According to DFT-LDA, P42/nmc-phase Hf₀.₅Zr₀.₅O₂ with 3.12% O-site vacancies left uncompensated (clamped to the polar phase's (001) plane at 0% biaxial strain, in its own lowest orientation, one quasi-random Hf16Zr16O62 cell) (remark: not checked against measurements) has a shortest edge of the pseudocubic cell of 4.998 Å, a middle edge of the pseudocubic cell of 5.000 Å and a longest edge of the pseudocubic cell of 5.195 Å. At the DFT (PBEsol) level, P42/nmc-phase Hf₀.₅Zr₀.₅O₂ with 1.56% O-site vacancies left uncompensated (clamped to the polar phase's (111) plane at +2% biaxial strain, in its own lowest orientation, one quasi-random Hf16Zr16O63 cell) (remark: not checked against measurements; the tetragonal cell is distorted, and is tetragonal only on average) shows a shortest edge of the pseudocubic cell of 5.086 Å, a middle edge of the pseudocubic cell of 5.091 Å and a longest edge of the pseudocubic cell of 5.220 Å. At the r²SCAN+rVV10 level, polar orthorhombic (Pca21) Hf₀.₅Zr₀.₅O₂ with Ce on 6.25% of the cation sites (clamped to the polar phase's (111) plane at -2% biaxial strain, in its own lowest orientation, one quasi-random Hf15Zr15Ce2O64 cell) (remark: not checked against measurements) shows a shortest edge of the pseudocubic cell of 5.044 Å, a middle edge of the pseudocubic cell of 5.060 Å and a longest edge of the pseudocubic cell of 5.218 Å. According to r2SCAN meta-GGA, ZrO₂ in the tetragonal P42/nmc phase with 6.25% silicon substitution on the cation sublattice (clamped to the polar phase's (111) plane at +1% biaxial strain, in its own lowest orientation, one quasi-random Zr30Si2O64 cell) (remark: not checked against measurements; the tetragonal cell is distorted, and is tetragonal only on average) has a shortest edge of the pseudocubic cell of 5.071 Å, a middle edge of the pseudocubic cell of 5.127 Å and a longest edge of the pseudocubic cell of 5.236 Å. At the DFT-LDA level, monoclinic P21/c HfO₂ (clamped to the polar phase's (111) plane at -2% biaxial strain, in its own lowest orientation) (remark: not checked against measurements; the monoclinic phase is strongly distorted) shows a shortest edge of the pseudocubic cell of 4.975 Å, a middle edge of the pseudocubic cell of 5.100 Å and a longest edge of the pseudocubic cell of 5.292 Å. According to r²SCAN+rVV10, tetragonal (P42/nmc) Hf0.5Zr0.5O2 with Al on 6.25% of the cation sites and compensating vacancies on 1.56% of the O sites (clamped to the polar phase's (111) plane at 0% biaxial strain, in its own lowest orientation, one quasi-random Hf15Zr15Al2O63 cell) (remark: not checked against measurements; the tetragonal cell is distorted, and is tetragonal only on average) has a shortest edge of the pseudocubic cell of 5.066 Å, a middle edge of the pseudocubic cell of 5.076 Å and a longest edge of the pseudocubic cell of 5.198 Å. At the DFT (PBEsol) level, monoclinic Hf₀.₅Zr₀.₅O₂, space group P21/c, doped with gallium (6.25% of cation sites) and containing 1.56% compensating oxygen vacancies (clamped to the polar phase's (001) plane at +3% biaxial strain, in its own lowest orientation, one quasi-random Hf15Zr15Ga2O63 cell) (remark: not checked against measurements) shows a shortest edge of the pseudocubic cell of 5.084 Å, a middle edge of the pseudocubic cell of 5.174 Å and a longest edge of the pseudocubic cell of 5.392 Å. At the HSE06 hybrid DFT level, Al,F-codoped monoclinic Hf₀.₅Zr₀.₅O₂ (P21/c) with Al on 3.12% of cation sites and F on 1.56% of anion sites (stress-free, one quasi-random Zr16Hf15AlO63F cell) (remark: not checked against measurements) shows a shortest edge of the pseudocubic cell of 5.132 Å, a middle edge of the pseudocubic cell of 5.168 Å and a longest edge of the pseudocubic cell of 5.321 Å. At the r2SCAN meta-GGA level, Be-doped tetragonal (P42/nmc) ZrO₂ with Be on 3.12% of cation sites and compensating vacancies on 1.56% of O sites (clamped to the polar phase's (001) plane at -2% biaxial strain, in its own lowest orientation, one quasi-random Zr31BeO63 cell) (remark: not checked against measurements) shows a shortest edge of the pseudocubic cell of 4.987 Å, a middle edge of the pseudocubic cell of 5.128 Å and a longest edge of the pseudocubic cell of 5.180 Å. At the DFT-LDA level, Si-substituted HfO₂ (monoclinic, P21/c) with a Si cation fraction of 6.25% (clamped to the polar phase's (111) plane at -1% biaxial strain, in its own lowest orientation, one quasi-random Hf30Si2O64 cell) (remark: not checked against measurements; the monoclinic phase is strongly distorted) shows a shortest edge of the pseudocubic cell of 4.962 Å, a middle edge of the pseudocubic cell of 5.095 Å and a longest edge of the pseudocubic cell of 5.310 Å. According to DFT-LDA, monoclinic (P21/c) Hf0.5Zr0.5O2 (clamped to the polar phase's (011) plane at +1% biaxial strain, in its own lowest orientation, one quasi-random Hf16Zr16O64 cell) (remark: not checked against measurements) has a shortest edge of the pseudocubic cell of 4.934 Å, a middle edge of the pseudocubic cell of 5.203 Å and a longest edge of the pseudocubic cell of 5.250 Å. At the DFT-LDA level, monoclinic ZrO₂, space group P21/c, doped with gallium (6.25% of cation sites) and containing 1.56% compensating oxygen vacancies (clamped to the polar phase's (001) plane at +1% biaxial strain, in its own lowest orientation, one quasi-random Zr30Ga2O63 cell) (remark: not checked against measurements) shows a shortest edge of the pseudocubic cell of 5.057 Å, a middle edge of the pseudocubic cell of 5.137 Å and a longest edge of the pseudocubic cell of 5.249 Å. At the DFT-LDA level, tetragonal (P42/nmc) Hf0.5Zr0.5O2 with Ga on 3.12% of the cation sites and F on 1.56% of the anion sites (stress-free, one quasi-random Zr16Hf15GaO63F cell) (remark: not checked against measurements) shows a shortest edge of the pseudocubic cell of 5.016 Å, a middle edge of the pseudocubic cell of 5.018 Å and a longest edge of the pseudocubic cell of 5.111 Å. According to DFT (PBEsol), Pbcn-phase HfO₂ with In and Nb substituting 6.25% and 6.25% of the cations, respectively (stress-free, one quasi-random Hf28In2Nb2O64 cell) (remark: not checked against measurements) has a shortest edge of the pseudocubic cell of 4.898 Å, a middle edge of the pseudocubic cell of 5.197 Å and a longest edge of the pseudocubic cell of 5.724 Å. According to r2SCAN meta-GGA, orthorhombic Pbca (antipolar) HfO₂ doped with Sn at a 3.12% cation-site fraction and made O-deficient by uncompensated vacancies on 1.56% of O sites (stress-free, one quasi-random Hf31SnO63 cell) (remark: not checked against measurements) has a shortest edge of the pseudocubic cell of 4.997 Å, a middle edge of the pseudocubic cell of 5.075 Å and a longest edge of the pseudocubic cell of 5.237 Å. At the DFT (PBEsol) level, antipolar o-ZrO₂ (Pbca) with 6.25% of cation sites occupied by Y and 6.25% by Nb (stress-free, one quasi-random Zr28Y2Nb2O64 cell) (remark: not checked against measurements) shows a shortest edge of the pseudocubic cell of 5.029 Å, a middle edge of the pseudocubic cell of 5.079 Å and a longest edge of the pseudocubic cell of 5.250 Å.